Simulation summary

HISS predicts that a Ga vacancy in beta-Ga2O3 (on the Ga site with 4 O neighbours at a mean 1.84 Å, net spin 1 μB at charge -2 and 0 μB at charge -3, in a metastable form at charge -2) (remark: one charge is never the lowest (negative U); the host also self-traps holes; such values missed their lab check) has a photon energy of vertical emission on hole capture at charge -3, if radiative of 1.06 eV and a vertical optical ionization energy, hole to the valence band, initial charge state -2 of 4.02 eV.
DD-r2SCAN predicts that a substitutional Bi dopant adjacent to a monovacancy in Si (net spin 1 μB at charge 0 and 2 μB at charge -1) (remark: the spin is unsure; may be a broken-symmetry spin state) has a (0/-) CTL above the VBM of 0.79 eV and a (0/-) CTL below the CBM of 0.36 eV.